crystal & case & theory & remark & d$_{min}$(F_ads···S_surf), nonbonded [angstrom] & largest-magnitude change in Mo-F bond length on adsorption (signed) [angstrom] \\
\hline
MoF6 adsorbed on a free monolayer of MoS2 & coverage 0.72 per nm², intact & r2SCAN+rVV10 & the gap nearly closes, so it's sensitive to the cell and method & 3.23 & 0.007 \\